First-principles data

ZrSn2O6 (P-31m) was studied in r2SCAN, where its shear modulus equals 102 GPa and its Young's modulus equals 261 GPa.
Bi2Ni2S5 (C2/m) was studied in r2SCAN+rVV10, where its computed least direct gap equals 0.77 eV.
MgHf2O5 (Cmcm) was studied in HSE06, where its computed band gap equals 6.45 eV.
Within r2SCAN, CaAs2P (P-1) is found to have a volume of 22.4 Å³/atom.
Within r2SCAN, Fe3Ni (P4/mmm) is found to have a density of 8.11 g/cm³, an energy above competing phases of 25 meV/atom, a cohesive energy of 4.70 eV/atom and a states at Fermi level of 0.56 per eV per atom.
Within r2SCAN+rVV10, ordered In0.5GaAl0.5O3 (P21/c) is found to have a magnetic moment of 0.00 μB/atom.
the (110) Zn2Co3MoS8 surface (P-43m) (non-spin-polarized) was studied in r2SCAN (remark: may be polar), where its surface energy equals 1.03 J/m2.
Ni2O(AsO4) (C2/c) was studied in r2SCAN+U (remark: the magnetic order is undecided), where its largest atomic moment equals 1.64 μB, its magnetisation equals 0.39 T, its size of the spin polarisation at Fermi level equals 100 % and its lead of parallel spins over the best other order equals 2 meV per magnetic atom.
Within r2SCAN, Ti3Al2O (P4132) is found to have a shear modulus of 112 GPa and a Young's modulus of 271 GPa.
Within r2SCAN, InGa2Ge3 (P3m1) is found to have a formation energy of 0.04 eV/atom.
Nb2Cr4C3 (P4/mmm) was studied in r2SCAN, where its formation energy equals -0.21 eV/atom.
Within r2SCAN, Ca3MoO5 (P63/mmc) (remark: the magnetic order is undecided) is found to have a largest atomic moment of 0.92 μB, a magnetisation of 0.00 T and a lead of parallel spins over the best other order of -2 meV per magnetic atom.